{"compound": "Pu(HF2)F2", "space_group": "Cmcm", "method": "r2SCAN+U", "electrons per atom (filled shells, F 2p)": 5.5, "band centre from the valence band top (filled shells, F 2p) [eV]": -5.62}
{"compound": "AcAmN2", "space_group": "R-3m", "method": "DFT (r2SCAN)", "electrons per atom (filled shells, Am 5f)": 6.3, "band centre from the Fermi level (filled shells, Am 5f) [eV]": -0.85, "electrons per atom (filled shells, N 2p)": 3.9, "band centre from the Fermi level (filled shells, N 2p) [eV]": -2.30}
{"compound": "CsGdMnTe3", "space_group": "Cmcm", "method": "r2SCAN+rVV10", "electrons per atom (filled shells, Cs 5p)": 6.0, "band centre from the valence band top (filled shells, Cs 5p) [eV]": -8.26, "electrons per atom (filled shells, Gd 5d)": 1.9, "electrons per atom (filled shells, Gd 4f)": 7.1, "band centre from the valence band top (filled shells, Gd 4f) [eV]": -4.99, "electrons per atom (filled shells, Mn 3d)": 5.4}
{"compound": "Pd2IrSe6", "space_group": "C2/m", "method": "r2SCAN+rVV10", "electrons per atom (filled shells, Pd 4d)": 8.7, "band centre from the Fermi level (filled shells, Pd 4d) [eV]": -3.93, "electrons per atom (filled shells, Ir 5d)": 7.7, "band centre from the Fermi level (filled shells, Ir 5d) [eV]": -2.81, "electrons per atom (filled shells, Se 4p)": 4.2, "band centre from the Fermi level (filled shells, Se 4p) [eV]": -3.54}
{"compound": "FrAgThTe3", "space_group": "Cmcm", "method": "r2SCAN+rVV10", "electrons per atom (filled shells, Ag 4d)": 9.9, "band centre from the valence band top (filled shells, Ag 4d) [eV]": -3.90, "electrons per atom (filled shells, Th 6d)": 2.4, "electrons per atom (filled shells, Th 5f)": 0.6, "band centre from the valence band top (filled shells, Th 5f) [eV]": -0.98, "electrons per atom (filled shells, Te 5s)": 1.7}
{"compound": "TlCdAsTe3", "space_group": "P21/m", "method": "r2SCAN+rVV10", "electrons per atom (filled shells, Te 5p)": 4.4, "band centre from the valence band top (filled shells, Te 5p) [eV]": -2.09}
{"compound": "K2NHS2O7", "space_group": "P21/c", "method": "DFT (r2SCAN)", "electrons per atom (filled shells, K 3p)": 6.0, "band centre from the valence band top (filled shells, K 3p) [eV]": -10.78, "electrons per atom (filled shells, N 2p)": 3.6, "band centre from the valence band top (filled shells, N 2p) [eV]": -4.10, "electrons per atom (filled shells, H 1s)": 0.4, "band centre from the valence band top (filled shells, H 1s) [eV]": -6.82}
{"compound": "SrAg(HF2)F4", "space_group": "P-1", "method": "DFT (r2SCAN)", "electrons per atom (filled shells, Ag 4d)": 8.9, "band centre from the valence band top (filled shells, Ag 4d) [eV]": -2.83, "electrons per atom (filled shells, H 1s)": 0.3, "band centre from the valence band top (filled shells, H 1s) [eV]": -5.62, "electrons per atom (filled shells, F 2p)": 5.6, "band centre from the valence band top (filled shells, F 2p) [eV]": -1.85}
{"compound": "La2TaPt4Ge3", "space_group": "P-4m2", "method": "DFT (r2SCAN)", "electrons per atom (filled shells, Pt 5d)": 8.9, "band centre from the Fermi level (filled shells, Pt 5d) [eV]": -4.06, "electrons per atom (filled shells, Ge 4s)": 1.4, "band centre from the Fermi level (filled shells, Ge 4s) [eV]": -9.34, "electrons per atom (filled shells, Ge 4p)": 2.9, "band centre from the Fermi level (filled shells, Ge 4p) [eV]": -3.76}
{"compound": "RbZn13", "space_group": "Fm-3c", "method": "DFT (r2SCAN)", "electrons per atom (filled shells, Rb 4p)": 6.0, "band centre from the Fermi level (filled shells, Rb 4p) [eV]": -11.61, "electrons per atom (filled shells, Zn 3d)": 10, "band centre from the Fermi level (filled shells, Zn 3d) [eV]": -7.73}
{"compound": "VPd6Cu", "space_group": "P4/mmm", "method": "DFT (r2SCAN)", "electrons per atom (filled shells, V 3d)": 3.7, "band centre from the Fermi level (filled shells, V 3d) [eV]": -2.11, "electrons per atom (filled shells, Pd 4d)": 9.3, "band centre from the Fermi level (filled shells, Pd 4d) [eV]": -2.89, "electrons per atom (filled shells, Cu 3d)": 9.8, "band centre from the Fermi level (filled shells, Cu 3d) [eV]": -1.97}
{"compound": "V3CoIr6", "space_group": "P21/m", "method": "DFT (r2SCAN)", "electrons per atom (filled shells, V 3d)": 3.9, "band centre from the Fermi level (filled shells, V 3d) [eV]": -2.35, "electrons per atom (filled shells, Co 3d)": 7.7, "band centre from the Fermi level (filled shells, Co 3d) [eV]": -2.64, "electrons per atom (filled shells, Ir 5d)": 7.9, "band centre from the Fermi level (filled shells, Ir 5d) [eV]": -3.74}